Calculated properties

amorphous In-Ga-Zn-O (In:Ga:Zn = 2:3:1), O atom (bonded to 1 In, 2 Ga and 1 Zn; 2.42 Å from the defect) at an O vacancy (charge 0; the missing O was bonded to 1 In and 2 Ga; nearest metals Ga at 1.6 Å, Ga at 1.6 Å, In at 2.3 Å, Ga at 3.5 Å and Ga at 3.8 Å) by r²SCAN (remark: such values missed their lab check; a learned potential made the glass) => nuclear quadrupole coupling constant C_Q of ¹⁷O 1.47 MHz, electric field gradient asymmetry parameter 0.79
Mo(C6H6)(CO)2 + H2O → MoH(C6H6)(OH)(CO)2 (gas phase, oxidative addition) by PW6B95-D3(BJ)//ωB97X-D3(BJ) (remark: the same calculation in ωB97M-V missed its lab check on activation energies) => H(TS) − H(separated reactants) at 298 K on the singlet (S = 0) surface 38.2 kJ/mol